Simulation summary

Ag2MgSiSSe3 in Cm by MACE-MPA-0 (machine-learned potential) => shear modulus (Hill average) 13.05 GPa, Young's modulus (Hill average) 35.88 GPa, Poisson's ratio (Hill average) 0.374, longitudinal speed of sound in a polycrystal 3.824 km/s, transverse speed of sound in a polycrystal 1.714 km/s, elastic Debye temperature 196.6 K
RbCsTeF6 in P3, (0001) in-plane biaxial strain of -1% by r2SCAN meta-GGA => static permittivity 8